{"compound": "YLuV2Se8", "space_group": "I-4", "system": "+1.5% biaxial strain in the (001) plane", "method": "TM", "volume [Å³ per atom]": 25}
{"compound": "TiCo5", "space_group": "Cmmm", "method": "PET-OMat-S (machine-learned potential)", "volume [Å³ per atom]": 11}
{"compound": "Zn2Al2O5", "space_group": "Ima2", "method": "rigid-ion Morse (force field)", "volume [Å³ per atom]": 10}
{"compound": "BaRhIrSn2", "space_group": "I-4m2", "method": "r²SCAN", "volume [Å³ per atom]": 24}
{"compound": "Ba3Mg2As4", "space_group": "C2/m", "system": "at 6 GPa", "method": "SOGGA", "volume [Å³ per atom]": 25}
{"compound": "Nb4Mo3Pt", "space_group": "Pmmm", "method": "MACE-MPA-0 (machine-learned potential)", "volume [Å³ per atom]": 17}
{"compound": "RhIn2", "space_group": "Fm-3m", "method": "BEEF-vdW", "volume [Å³ per atom]": 22}
{"compound": "In4AuSb5", "space_group": "R3m", "method": "PBEsol", "volume [Å³ per atom]": 33}